Calculated properties

At the HSE06-D3(BJ)//r2SCAN+rVV10 level, the reaction Hf* + 4 F* + 4 Sn(acac)2(g) → Hf vacancy + Hf(acac)4(g) + 4 SnF(acac)(g) at a top Hf atom (originally bonded to 6 F) on HfF4 in the amorphous phase (A = 1.39 nm² per surface cell) (remark: r2SCAN+rVV10 missed its lab check on which materials etch; one site of one small amorphous model) shows a ΔE_overall per atom removed of 1.87 eV.